Simulation summary

Q: What does HSE give for a (11-20) slab of Mg2Cd3STe4 in No. 160 (6.7-Å-thick slab)?
A: The electron affinity is 3.31 eV.

Q: What does GGA-PBEsol give for a (101) film of Zr2TiZn3 (about 12 Å thick ({310} on the underlying cubic axes)) (remark: doubtful: the cells may be in different spin or electronic states, so their differences needn't come from the stated change)?
A: The density of states within about 0.2 eV of the Fermi level is 0.933 states/eV per atom.

Task: estimate the HSE result for the neutral H interstitial in Cd6HgTe7 in No. 1 (supercell of 28 atoms).
Answer: calculated widest gap near the Fermi level 1.057 eV and calculated gap between filled and empty levels 0.000 eV

Task: estimate the AM05 result for Pd incorporated on the Al sublattice in A15 Nb3Al (on 1 of 16 sublattice sites) (remark: doubtful: it includes the strain energy of another functional's geometry).
Answer: substitution energy -0.22 eV

Task: estimate the OFR2 result for Ta incorporated on the Nb sublattice in Rb2NbCl6 in No. 225 (on 1 of 4 sublattice sites).
Answer: density of states within about 0.4 eV of the Fermi level 0.800 states/eV per atom

Q: What does r²SCAN+rVV10 give for a sheet of VSnS4 in Pmn21 (1 layer) (remark: doubtful)?
A: The electron affinity is 6.17 eV.

Task: estimate the vdW-DF2 result for a (100) slab of CaMgCu in No. 57 (5.7-Å-thick slab).
Answer: density of states within about 0.2 eV of the Fermi level 0.701 states/eV per atom

Task: estimate the GGA-PBEsol result for a neutral vacant Cu site (3-fold site) in Ca2LaCu4Si4 in No. 71 (supercell of 33 atoms).
Answer: density of states within about 0.4 eV of the Fermi level 0.463 states/eV per atom

Q: What does GGA-PBEsol give for Hf incorporated on the Ca sublattice in Ca3InO in No. 221 (on 1 of 21 sublattice sites)?
A: The substitution energy is 0.69 eV.

Task: estimate the r²SCAN result for Ta incorporated on the Y sublattice (site 1 of 2) in YSi3 in No. 139 (on 1 of 8 sublattice sites).
Answer: density of states within about 0.4 eV of the Fermi level 0.362 states/eV per atom

Q: What does MS-B86bl give for the (001) surface of CaPdAs2 in Cmcm (4.6 Å film)?
A: The calculated band gap is 0.00 eV.

Q: What does GGA-PBEsol give for CuFeSb in No. 160?
A: The volume is 15.8 Å³ per atom.